Q: What does r2SCAN give for a Zn atom (bonded to 4 O at 1.91 to 2.00 Å) in amorphous gallium zinc oxide with an atomic Ga:Zn ratio of 1:2 (quenched structure 3, no defects) (remark: such values missed their lab check; a learned potential made the glass)?
A: The quadrupole coupling C_Q of ⁶⁷Zn is 14.9 MHz and the field-gradient asymmetry η is 0.52.

Task: estimate the LAK on r²SCAN geometries result for a Zn atom (neighbours O at 1.94 and 1.99 Å; H at 1.59 and 1.74 Å; nearest metal Zn at 2.83 Å; 1.59 Å from the defect) at an O vacancy holding two H (charge 0; as two H on metals; the missing O was bonded to 4 Zn; nearest metals Zn at 1.7 Å, Zn at 2.0 Å, Zn at 2.5 Å, Zn at 3.1 Å and Zn at 3.4 Å) in amorphous indium zinc oxide with an atomic In:Zn ratio of 1:3 (remark: such values missed their lab check; a learned potential made the glass; includes a lasting rearrangement of the glass).
Answer: quadrupole coupling C_Q of ⁶⁷Zn 14.7 MHz and field-gradient asymmetry η 0.69

Task: estimate the HSE06 on r²SCAN geometries result for a Zn atom (bonded to 5 O; 3.90 Å from the defect) at an O vacancy (charge 0; the missing O was bonded to 2 Ga and 1 Zn; nearest metals Ga at 1.0 Å, Ga at 2.0 Å, Zn at 2.4 Å, Zn at 3.1 Å and Zn at 3.6 Å) in a-InGaZnO (In:Ga:Zn = 1:3:6) (remark: such values missed their lab check; a learned potential made the glass).
Answer: quadrupole coupling C_Q of ⁶⁷Zn 9.7 MHz

Task: estimate the LAK on r²SCAN geometries result for a Zn atom (bonded to 4 O; 3.61 Å from the defect) at interstitial H (charge -1; as H on metal; nearest metals Zn at 1.6 Å, Zn at 1.7 Å, Zn at 2.5 Å, Zn at 3.0 Å and Ga at 3.0 Å) in amorphous Ga-Zn oxide (Ga:Zn = 1:5) (remark: such values missed their lab check; a learned potential made the glass; usually not the lowest form at this charge; includes a lasting rearrangement of the glass).
Answer: quadrupole coupling C_Q of ⁶⁷Zn 11.8 MHz